DFT results

WSiC2 [R3m] | DFT (PBE) | electronic DOS in a window of about ±0.2 eV centered on the Fermi energy 0.398 states/eV per atom | mean magnitude of the group velocity on the Fermi surface 3.341 10⁵ m/s
CuIr [P-6m2], cell parameters taken from CoCu | DFT (LDA) | electronic DOS in a window of about ±0.2 eV centered on the Fermi energy 0.913 states/eV per atom | mean magnitude of the group velocity on the Fermi surface 3.817 10⁵ m/s
L12 PdNi3 [Pm-3m] | DFT (PBEsol) | electronic DOS in a window of about ±0.2 eV centered on the Fermi energy 1.638 states/eV per atom | mean magnitude of the group velocity on the Fermi surface 2.604 10⁵ m/s | near-E_F spin polarization -76.92 % | Hill shear modulus 95.75 GPa | Young's modulus (Voigt–Reuss–Hill average) 250.3 GPa | stiffness matrix element C11 298.6 GPa
TiVO4 [Cmmm], -2% uniaxial strain along [010] | RPBE | electronic DOS in a window of about ±0.2 eV centered on the Fermi energy 0.560 states/eV per atom | near-E_F spin polarization 99.96 % | maximum local spin moment 0.958 μB
Pt4SiGe3 [Pm], +3% biaxial strain in (001), no Poisson relaxation | optB88-vdW | electronic DOS in a window of about ±0.2 eV centered on the Fermi energy 0.300 states/eV per atom | E_strained − E_unstrained 26.42 meV/atom | ⟨σ_∥⟩ (tension positive) 7.667 GPa
B20 NiSi [P213], -1% [001] uniaxial strain | vdW-DF-cx | electronic DOS in a window of about ±0.2 eV centered on the Fermi energy 0.330 states/eV per atom
Ni6PtMn [P4/mmm] | WC | electronic DOS in a window of about ±0.2 eV centered on the Fermi energy 1.437 states/eV per atom | near-E_F spin polarization -52.05 % | maximum local spin moment 3.389 μB
CrBaO3 [Pm-3m], cell parameters taken from BaMoO3 | DFT (r2SCAN) | electronic DOS in a window of about ±0.2 eV centered on the Fermi energy 0.789 states/eV per atom | near-E_F spin polarization 100 % | Hill shear modulus 52.57 GPa | Young's modulus (Voigt–Reuss–Hill average) 136.2 GPa | stiffness matrix element C11 131.3 GPa | stiffness matrix element C12 100.8 GPa
NbO2 [I41/amd], -1.5% biaxial strain in (110), no Poisson relaxation | DFT (LDA) | electronic DOS in a window of about ±0.2 eV centered on the Fermi energy 0.219 states/eV per atom | E_strained − E_unstrained 7.128 meV/atom | ⟨σ_∥⟩ (tension positive) -7.028 GPa
WTiN2 [R-3m], under an applied pressure of 6 GPa | WC | electronic DOS in a window of about ±0.2 eV centered on the Fermi energy 0.503 states/eV per atom | mean magnitude of the group velocity on the Fermi surface 6.208 10⁵ m/s
ZrSrC2I2 [Cm] | DFT (LDA) | electronic DOS in a window of about ±0.2 eV centered on the Fermi energy 0.357 states/eV per atom
body-centered cubic Al | DFT (PBEsol) | electronic DOS in a window of about ±0.2 eV centered on the Fermi energy 0.427 states/eV per atom | energy relative to hcp 65.86 meV/atom
TiCuPbO4 [I4mm] | rev-vdW-DF2 | electronic DOS in a window of about ±0.2 eV centered on the Fermi energy 0.126 states/eV per atom
Ti2CN [Pmmn], +1.6% uniaxial strain along [010] | SCAN | electronic DOS in a window of about ±0.2 eV centered on the Fermi energy 0.283 states/eV per atom
Pd3CoGe2Si2 [Pm] | DFT (LDA) | electronic DOS in a window of about ±0.2 eV centered on the Fermi energy 0.288 states/eV per atom
AuAg2 [Fm-3m] | DFT (LDA) (remark: doubtful) | electronic DOS in a window of about ±0.2 eV centered on the Fermi energy 0.239 states/eV per atom